Calculated properties

PBEsol gives diffusion of the O interstitial or interstitialcy along the Σ3 (112)[1-10] symmetric tilt grain boundary in rock-salt TiN (remark: not checked against measurements) a defect segregation energy, E$_{seg}$, from the TiN bulk to the boundary (negative for attraction) of -5.41 eV.